Ga₂SrBa₂AsP₃ (Cm, #8) by r2SCAN50+SOC -> mean atomic volume 26.5 Å³ per atom
sodium nitrate (NaNO₃) (R32, #155) by vdW-DF-cx -> lowest Γ-point phonon frequency excluding acoustic modes (imaginary reported as negative) -52.71 1/cm